Calculated properties

Calculations on TiReSi4 in P4/mmm with r²SCAN yield a density of 7.22 g cm⁻³, a decomposition energy ΔEd (compound minus competing phases) of 85 meV per atom, an atomization energy per atom of 5.53 eV per atom and a Fermi-level density of states of 0.22 per eV per atom.